1. gas-phase dissociative ionization e⁻ + GaHMeCl → GaHCl + CH3⁺ + 2 e⁻: ωB97M-V//ωB97X-D3(BJ) (remark: not checked against measurements) thermochemical onset at 0 K 12.94 eV
2. the gas-phase dissociative electron attachment e⁻ + Ti(NEtMe) → Ti + NEtMe⁻: ωB97M-V//ωB97X-D3(BJ) (remark: not checked against measurements; a ground state's spin is unsure) thermochemical onset at 0 K 2.09 eV
3. ZrNi4P2 in P4_2/mnm, r2SCAN-relaxed structure: HSE06 + Boltzmann transport with a constant mean free path (remark: not checked against measurements) transverse ordinary magnetoresistance Δρ/ρ_0 (three-axis mean, B × mean free path = 100 T·nm) 1.9 %, transverse ordinary magnetoresistance Δρ/ρ_0 (three-axis mean, B × mean free path = 1000 T·nm) 45 %, relative resistivity change from orbital motion in a longitudinal magnetic field, averaged over three axes at Bℓ = 100 T nm 0.64 %, relative resistivity change from orbital motion in a longitudinal magnetic field, averaged over three axes at Bℓ = 1000 T nm 9.9 %
4. tantalum monocarbide in Fm-3m, Ta-site Ni (NiTa), rich conditions defined by equilibrium with the elemental solids or by vacancy formation energies falling to zero, other intermetallic or compound phases disregarded: optB86b-vdW on r2SCAN geometries (remark: not checked against measurements) heat of solution of bulk nickel at the Ta-rich limit 2.86 eV, heat of solution of bulk nickel at the C-rich limit 2.27 eV
5. Si(001)-(2×1)-Cl surface, one P atom located just below the surface reaction site, reaction GeH4(g) + Cl* → H* + GeH3Cl(g) (exchange with a surface group; the two bonds swap partners) at a surface Si atom, lateral cell area of 2.36 nm²: r2SCAN+rVV10 R(H-Si) in the transition-state geometry, new bond 1.51 Å, R(Ge-Cl) in the transition-state geometry, new bond 2.75 Å, d(H–Ge) at the TS (bond cleaved) 2.36 Å, d(Si–Cl) at the TS (bond cleaved) 3.30 Å, minimum possible magnitude of the imaginary frequency at the saddle point 214 cm⁻¹
6. F on O's site in amorphous In-Ga-Zn oxide (In:Ga:Zn = 1:4:1), at an O site originally bonded to Ga at 1.81 Å, Ga at 1.87 Å, Zn at 1.94 Å, Fermi level at the conduction band minimum, against ½F2 and ½O2: DD-PBE0 (remark: a learned potential made the glass; not checked against measurements; one site in one model) defect formation energy E^f[X^q] for q = +1 0.38 eV, defect formation energy E^f[X^q] for q = -1 0.47 eV
7. Cu(111) with 1.1×10¹⁴ cm⁻² H adsorbed on the terrace, etch step *Cu + *H → CuH(g) (the Cu is an adatom, and takes H from the terrace), A = 0.88 nm² per surface cell: r2SCAN+rVV10 (remark: not checked against measurements; a higher saddle may lie on the way; the product is barely a minimum) reverse activation energy from the adsorbed products 0.02 eV
8. Si–N bond-breaking reaction of Si(NHSiH3)2(OH)-NHSiH3 (a cluster representing silicon nitride) with HF and H3PO4 in water, with 3 extra water molecules treated explicitly, 1 mol L⁻¹ preassembled etchant, via an associative pathway: r2SCAN-D4/SMD//B3LYP-D4 (remark: this method missed its lab check) ΔG of the reactant complex vs. separated reactants (25 °C) 20.5 kJ mol⁻¹, activation free energy from the separated reactants to the first transition state (Si–O bond formation) at 25 °C 47.1 kJ mol⁻¹, relative Gibbs energy of intermediate 1 (adduct, 25 °C, separated reactants = 0) 14.5 kJ mol⁻¹, Gibbs free energy of the second transition state (H transfer) relative to the separated reactants at 25 °C 17.5 kJ mol⁻¹, relative Gibbs energy of the adduct INT2 (25 °C, separated reactants as zero) 11.9 kJ mol⁻¹, relative Gibbs energy of transition state 3 (Si-F formation and 2 H transfers, separated reactants = 0, 25 °C) 28.3 kJ mol⁻¹
9. Si-Si scission by F⁻(aq) (Si model cluster: Si(SiH3)2F-SiH3), 3 extra explicit H2O, [etchant] = 1 M, associative pathway: PBE0-D3(BJ)/SMD//B3LYP-D4 (remark: this method missed its lab check; no saddle was found, so a constrained structure stands in for it) activation free energy from the separated reactants to the first transition state (Si–F bond formation) at 25 °C 38.2 kJ mol⁻¹, Gibbs free energy of TS2 (Si–Si bond cleavage) relative to the separated reactants at 25 °C 79.9 kJ mol⁻¹
10. the intermediate in the aqueous oxidation of the Ge-H bond of Ge(SiH3)F2-H (a cluster model of SiGe) by H2O2, 3 further explicit waters, etchant at 1 mol/L, multistep oxidation; at this point: adduct: B3LYP-D4/C-PCM internuclear distance of the scissile Ge–H bond to the leaving group 1.531 Å, Ge–O bond distance (new bond) 1.908 Å, entering group–reaction centre–leaving group bond angle 112 deg
11. gas-phase dissociative ionization e⁻ + isoprene → CH3C(CH2)CHCH⁺ (rearranged) + H + 2 e⁻, parent molecule: 2-methyl-1,3-butadiene: B2GP-PLYP-D3(BJ)//ωB97X-D3(BJ) (remark: this method's mean absolute error is over its lab check's limit) thermochemical onset at 0 K 11.43 eV
12. gas-phase dissociative ionization e⁻ + BMe(NEtMe) → B(NEtMe)⁺ + CH3 + 2 e⁻: r2SCAN-D4//ωB97X-D3(BJ) (remark: not checked against measurements) thermochemical onset at 0 K 10.71 eV
13. zinc-blende SiGe, native Si interstitial (Si_i), ordered compound, not a random alloy, M_tot(q = +1) = 1 μB, M_tot(q = 0) = 0 μB: r2SCAN (remark: one charge is never the lowest (negative U); one vibration describes it poorly; the carrier changes its orbital on the way; one charge would lose its carrier to a band; from an extrapolated curve; such barriers missed their lab check, and real ones can be far lower) Marcus activation energy for electron capture by the defect in charge state +1 0.16 eV, E_b (Marcus), hole capture, q = 0 0.10 eV
14. a Ga vacancy near the interface of Al2O3 on GaN(0001), 0.8 Å into the GaN from interface 1, the Ga face, (0001), of GaN against Al2O3, at a site bonded to 3 N + 1 O: HSE06 (remark: one site in one model; includes a wider rearrangement of the stack; not converged with the cell's size; a broken-symmetry spin state; this method missed its lab check) effective correlation energy U (negative for negative-U behavior), charge state -1 0.53 eV
15. 4H-silicon carbide in P6_3mc, C-site Te (TeC), 1×10²⁰ cm⁻³ defects of charge +2 on quasi-cubic C sites of the 4H lattice, ignoring scattering by free carriers: HSE06 (partly with r2SCAN force constants) + T-matrix and Boltzmann transport (remark: the same calculation in r2SCAN missed its lab check on dopants that give free carriers; the defect's scattering is probably a little low; from a small supercell, whose images affect the defect strongly) mean defect scattering rate of 2 THz phonons 2.3 ns⁻¹, mean defect scattering rate of 3 THz phonons 50 ns⁻¹, mean defect scattering rate of 4 THz phonons 600 ns⁻¹, mean defect scattering rate of 6 THz phonons 76 ns⁻¹, mean defect scattering rate of 8 THz phonons 100 ns⁻¹, mean defect scattering rate of 12 THz phonons 140 ns⁻¹
16. SiH3N(CH3)2 adsorbate on Ru/Si-terminated RuSi(110) in the CsCl structure: r2SCAN+rVV10//rev-vdW-DF2 (remark: the same calculation in rev-vdW-DF2 missed its lab check on binding energies) harmonic Gibbs free energy of adsorption at 10 Pa and 200 °C -0.88 eV, harmonic Gibbs free energy of adsorption at 10 Pa and 300 °C -0.58 eV, harmonic Gibbs free energy of adsorption at 10 Pa and 400 °C -0.28 eV
17. α-cristobalite SiO2(101) surface with 4.9 OCH3 groups per nm², reaction OMe* + BuSH → SBu* + MeOH (BuSH = butanethiol), slab cell with a surface area of 1.63 nm²: ωB97M-V//r2SCAN+rVV10 with a CCSD(T) cluster correction (remark: r2SCAN+rVV10 missed its lab check on barriers) apparent barrier (transition state vs. separated reactants) 1.49 eV
18. amorphous In-Ga-Zn oxide (In:Ga:Zn = 1:2:1), O atom (neighbours Ga at 1.89 Å (which has 4 O), Ga at 1.91 Å (5 O), Zn at 2.14 Å (4 O), In at 2.29 Å (6 O)), defect-free, quenched sample 3, 1 eV broadening, energy scale calibrated to ZnO's measured peak: r2SCAN with half a core hole (remark: not checked against measurements; a learned potential made the glass) O K-edge σ_abs at peak 1 of 4 1.30 Mb, O K-edge XANES peak height (absolute cross section, 2nd of 4 peaks) 0.95 Mb, O K-edge absorption cross section at the 3rd of 4 peaks 0.86 Mb, O K-edge XAS peak cross-section (peak 4 of 4) 0.49 Mb
19. InGaZnO4 in the amorphous state, Ga atom (bonded to 4 O; 3.02 Å from the defect) at an O vacancy holding one H (charge -1; as H on metal; the missing O was bonded to 3 In and 1 Zn; nearest metals In at 2.1 Å, Zn at 2.3 Å, In at 2.5 Å, In at 2.8 Å and Ga at 3.0 Å): HSE06 on r2SCAN geometries (remark: such values missed their lab check; a learned potential made the glass; it may ionize in a larger cell; metals trap two of the electrons, and in HSE06 such forms are almost never as stable as charge +1; includes a lasting rearrangement of the glass) ⁷¹Ga QCC (C_Q) -18.4 MHz
20. BH⁻ formation by electron attachment to gas-phase B(O)H with loss of a neutral oxygen atom: PBE0-D3(BJ)//ωB97X-D3(BJ) (remark: not checked against measurements) thermochemical onset at 0 K 9.22 eV
21. gas-phase dissociative ionization e⁻ + Sn(SiMe3)Cl3 → SnCl3⁺ + SiMe3 + 2 e⁻: PBE0-D3(BJ)//ωB97X-D3(BJ) (remark: not checked against measurements) thermochemical onset at 0 K 11.75 eV
22. zinc-blende gallium(III) arsenide, As on the Ga site next to Ga-site Be (AsGa–BeGa), charge -1, Cs symmetry, local vibrational mode: the 2nd highest of 3: HSE06 at r2SCAN's lattice harmonic frequency calculated in the 64-atom host supercell with one k-point 500 cm⁻¹
23. atomic H adsorbed on Ru(0001) precovered with 1.3 cymene per nm², 1.59 nm² cell, cymene: p-cymene: r2SCAN+rVV10//rev-vdW-DF2 (remark: the same calculation in rev-vdW-DF2 missed its lab check on clean surfaces; the clean surface's cell may differ in width) adsorption energy penalty vs. the clean surface (positive = weaker binding) 0.00 eV
24. Al:Hf0.5Zr0.5O2 in the antipolar Pbca phase, 6.25 cation% Al, with compensating V_O on 1.56% of O sites, epitaxially strained to the (111) plane of the polar phase at -1% biaxial strain, in its own lowest-energy orientation, single Hf15Zr15Al2O63 SQS: PBEsol (remark: not checked against measurements) min(a_pc, b_pc, c_pc) 4.972 Å, b_pc (a_pc ≤ b_pc ≤ c_pc) 5.031 Å, longest pseudocubic lattice parameter 5.192 Å